First-principles data

the vapor-phase conversion of HfI₄ and GeH₃ into HfI₃ and GeH₃I by an abstraction mechanism was studied in ωB97X-D3(BJ), where its Hirshfeld charge on the Hf in the first product equals 0.37 e, its Ge-I distance (new bond in the second product) equals 2.49 Å, its Ge-I Mayer bond order (new bond in the second product) equals 1.04 and its Hirshfeld charge on the Ge in the second product equals 0.27 e.